DFT results

amorphous InZnO_x (In/Zn = 1/5), H atom (neighbours Zn at 1.62 Å (which has 3 O), Zn at 1.87 Å (4 O), Zn at 2.05 Å (4 O); nearest O at 2.69 and 2.72 Å) at interstitial H (charge -1; as H on metal; nearest metals Zn at 1.6 Å, Zn at 1.9 Å, Zn at 2.1 Å, Zn at 3.0 Å and Zn at 3.1 Å); DFT-r2SCAN (remark: such values missed their lab check, which had only other elements; a learned potential made the glass; usually not the lowest form at this charge); ²H quadrupole coupling constant C_Q: 0.057 MHz; quadrupole asymmetry parameter η: 0.56
SiH2I2 adsorbed on Si-terminated IrSi(011) (axes b < a < c) precovered with 8.3 I per nm², 1.57 nm² cell; RPBE//rev-vdW-DF2 (remark: the same calculation in rev-vdW-DF2 missed its lab check on clean surfaces); chemisorption or physisorption energy (negative if bound): 0.27 eV